compound  system  method  remark  quadrupole coupling eQVzz/h of ¹¹B [MHz]
cubic BN  complex of the boron vacancy and a carbon-for-nitrogen substitution, charge 0, spin 1, about C3v symmetry, nucleus: B with 4 N at 1.53 to 1.58 Å, 1.53 Å from the atom with the most spin, mean of 3 alike  r2SCAN on HSE06 geometries  the sign means little, as η is near 1  0.33